First-principles data

formula; symmetry; theory; result
La2NiCu3Ge4; P-4m2, #115; DFT (r2SCAN); "minimum Cu–Ge interatomic distance 2.44 Å; minimum Ni–Ge interatomic distance 2.44 Å; minimum La–Ni interatomic distance 3.22 Å"
Ba8Sb3PI4; R-3m, #166; r2SCAN+rVV10; "minimum Ba–P interatomic distance 3.26 Å; minimum Ba–Sb interatomic distance 3.39 Å; minimum Ba–I interatomic distance 3.68 Å"